Mg3Cd3S4Se2 (P3m1), +3% biaxial strain in the (0001) plane / HSE06 / calculated band-gap energy: 2.41 eV
V2Ag2MgBaO8 (P-3, No. 147), under uniaxial strain of -1.6% in the [0001] direction / SCAN / calculated band-gap energy: 3.17 eV
FeMnNbSc (P4/nmm, No. 129) / PBEsol / calculated band-gap energy: 0.00 eV
SnHgCu2Te4 (C2, No. 5) / BEEF-vdW / calculated band-gap energy: 0.00 eV
W6Cu7 (R-3m), +3% uniaxial strain along [1-100] / N12 / calculated band-gap energy: 0.00 eV
Mg2Cd2SeTe3 (P3m1, No. 156) / HSE06 / calculated band-gap energy: 2.04 eV
FeCuBr2I2 (P1, No. 1), (010) biaxial strain, ε = +1% / r2SCAN / calculated band-gap energy: 0.85 eV
1T-palladium diselenide, +2.4% strain along [0001], no Poisson relaxation / WC / calculated band-gap energy: 0.00 eV [lab value: PdSe2 (orthorhombic, Pbca): band gap = 0.4 eV (polycrystal, thermal gap, p-type)]
SrCaO4 (C2) / HSE06 / calculated band-gap energy: 5.12 eV
Y4BSeS2 (P2/m, No. 10) / HSE06 / calculated band-gap energy: 0.00 eV
Ba3As2Bi (P-62m, No. 189) / AM05 (remark: doubtful: the gap is so narrow that the bands may be crossed or inverted) / calculated band-gap energy: 0.02 eV
Pt2Hf2VS10 (P-3m1, No. 164) / HSE06+D3(BJ) / calculated band-gap energy: 0.00 eV
ZnAuPtNi (P4/mmm, No. 123), ferromagnetic / LAK / calculated band-gap energy: 0.00 eV
Rh2MnSe4 (C2/m, No. 12) / PBEsol / calculated band-gap energy: 0.00 eV
Al3In2As3Sb2 (Imm2, No. 44) / HSE06 / calculated band-gap energy: 1.05 eV
Zn4Hg4Se7Te (P3m1, No. 156) / SCAN / calculated band-gap energy: 0.00 eV
Al7P3As3Sb (Imm2, No. 44) / HSE06 / calculated band-gap energy: 1.44 eV
GaInSTe (R3m, No. 160) / HSE12 / calculated band-gap energy: 1.60 eV
C7H7ClO4 (P-1, No. 2), (010) biaxial strain, ε = +1.5% / DSH / calculated band-gap energy: 5.72 eV
S (sulfur) (P3221, No. 154), under uniaxial strain of +1% in the [0001] direction / RS-DDH / calculated band-gap energy: 3.66 eV [lab value: unstrained S (orthorhombic, Fddd): band gap = 2.6 eV]
NaZnF3 (R3c) / LDA (VWN) / calculated band-gap energy: 3.65 eV
HF (hydrogen fluoride) (Fm-3m, No. 225), under an applied pressure of 1.5 GPa / HSE12 / calculated band-gap energy: 5.75 eV
In2Ba3As2P2 (Cm, No. 8), (001) biaxial strain, ε = -1.5% / HSE06 / calculated band-gap energy: 0.73 eV
SnGe4Pb7 (P3m1, No. 156) / optB86b-vdW / calculated band-gap energy: 0.00 eV
Hf6SnBi2 (P-62m), P-62m order with 42% unlike pairs / PBEsol / calculated band-gap energy: 0.00 eV
Mn3Pd5 (P4/mmm), spins alternating (110) planes / PBEsol / calculated band-gap energy: 0.00 eV
Ni3V (P63/mmc, No. 194) / PBEsol / calculated band-gap energy: 0.00 eV
TaZrSe2Te2 (P-3m1, No. 164), under an applied pressure of 2 GPa / rVV10 / calculated band-gap energy: 0.00 eV
MgPt2Zr (P42/mmc, No. 131) / r2SCAN+SOC / calculated band-gap energy: 0.00 eV
V (vanadium) (Im-3m, No. 229), +2.25% strain along [111], no Poisson relaxation / PBEsol / calculated band-gap energy: 0.00 eV [lab value: unstrained V (Im-3m): band gap = 0 eV (a metal, no gap)]
FeAuClBr3 (P1, No. 1) / revM11 / calculated band-gap energy: 7.06 eV
Au2Mo3 (I4/mmm, No. 139) / HSE06 / calculated band-gap energy: 0.00 eV